Computed values

| Formula | Space group | Case | Method | Remark | Result |
|---|---|---|---|---|---|
| Ta3Mg5N8 (01-12) surface | R-3m | - | r2SCAN meta-GGA | - | r2SCAN-calculated energy of nondissociative adsorption of H2 -0.07 eV |
| B2 ZnY | - | - | r2SCAN meta-GGA | - | elastic shear modulus 38 GPa; Young modulus 96 GPa |
| KCu2BS3 | Pnma | (010) surface | r²SCAN+rVV10 | - | surface energy 0.4 J/m2 |
| Ir8Mg3Ge4 | Pm-3m | - | r2SCAN meta-GGA | - | V/N 14 Å3/atom |
| Ni12Sc2P7 | P-6 | - | r2SCAN meta-GGA | - | magnetic moment per atom 0.0 μ_B/atom |
| IrBa2 (11-22) surface | P6_3/mmc | - | r²SCAN+rVV10 | - | surface energy 0.3 J/m2 |
| AlCoW6Ta2 | Cmmm | - | r2SCAN meta-GGA | - | magnetic moment per atom 0.0 μ_B/atom |
| AlNi4Gd | Cmmm | - | r2SCAN meta-GGA | - | elastic shear modulus 70 GPa; Young modulus 182 GPa |
| TaSm3N4 | C2/c | - | r2SCAN meta-GGA | - | V/N 14 Å3/atom |
| orthorhombic cesium lead tribromide (011) surface | Pnma | - | r²SCAN+rVV10 | perhaps lowered by a distortion | surface energy 0.3 J/m2 |
| Ba3InN3 | P63/m | - | r2SCAN meta-GGA | - | B0 52 GPa |
| Ca2RbAsBr2 | P-3m1 | - | r²SCAN+rVV10 | - | crystallographic density Dx 3.58 g cm⁻³; formation energy with respect to competing phases 25 meV/atom; cohesive energy (E_coh) 3.73 eV per atom |
| MnZnTeO6 (0001) surface | P312 | on: cation | r²SCAN+U | - | E_ads (H2O, metal/metalloid ion site) -1.10 eV; E_ads (NH3, metal/metalloid ion site) -1.53 eV; H2O adsorption energy minus NH3 adsorption energy on a metal/metalloid cation 0.42 eV |
| Rb2Ge2Se5 | I-42m | - | r²SCAN+rVV10 | - | B0 15 GPa |
| Nb2TaCuBa2O10 (001) surface | P4/mmm | - | r2SCAN meta-GGA | - | E_ads (H2O, metal/metalloid ion site) -0.94 eV; E_ads (NH3, metal/metalloid ion site) -1.29 eV; H2O adsorption energy minus NH3 adsorption energy on a metal/metalloid cation 0.35 eV |
| SrSn3Se4 | R-3m | - | r²SCAN+rVV10 | - | V/N 28 Å3/atom |
| 3R-niobium diselenide | - | - | vdW-DF-cx | - | formation energy from the elements -0.9 eV per atom |
| Zr3C2Sb (0001) surface | P6_3/mmc | - | r2SCAN meta-GGA | - | surface energy 1.5 J/m2 |
| Ta2Tl3K8O6F9 | I4/mmm | - | r2SCAN meta-GGA | - | crystallographic density Dx 5.10 g cm⁻³; cohesive energy (E_coh) 4.60 eV per atom |
| BeCu2SiTe4 | I-4 | - | HSE06 hybrid DFT | - | magnetic moment per atom 0.0 μ_B/atom |
| TiRaO3 (11-26) surface | P6_3/mmc | - | r²SCAN+rVV10 | - | ionisation energy 5.4 eV |
| ReBa2TlO6 | P2_1/c | - | r2SCAN meta-GGA | - | magnetic moment per atom 0.0 μ_B/atom |
| TiNb5C3 | P31m | - | r2SCAN meta-GGA | - | V/N 14 Å3/atom |
| GaFeRh2 (110) surface | Fm-3m | - | RPBE | - | hydrogen adsorption energy calculated with the RPBE functional -0.47 eV |
| ScBeZnMgNaSe5 | Pm | - | HSE06 hybrid DFT | - | theoretical minimum direct band gap 2.31 eV |
| Pt21Ru3Tm8 | Fm-3m | - | r2SCAN meta-GGA | - | elastic shear modulus 87 GPa; Young modulus 228 GPa |
| potassium dimolybdate | P-1 | - | HSE06 hybrid DFT | - | theoretical band gap 4.9 eV |
| CoNi3Sb4 | Pmma | - | r2SCAN meta-GGA | - | crystallographic density Dx 8.81 g cm⁻³; formation energy with respect to competing phases 16 meV/atom; cohesive energy (E_coh) 3.81 eV per atom; density of states at the Fermi energy 0.44 per eV per atom |
| In2PdBa (010) surface | Cmcm | - | r2SCAN meta-GGA | - | WF 2.2 eV |
| PtNdSb (100) surface | F-43m | - | r2SCAN meta-GGA | may be polar | surface energy 1.1 J/m2 |
| Bi2AuSr2Ba2 | R-3m | - | r²SCAN+rVV10 | - | crystallographic density Dx 6.60 g cm⁻³; formation energy with respect to competing phases 78 meV/atom; cohesive energy (E_coh) 3.45 eV per atom; density of states at the Fermi energy 0.72 per eV per atom |
| VHgAgO4 | Pnma | - | r2SCAN meta-GGA | - | formation energy from the elements -1.4 eV per atom |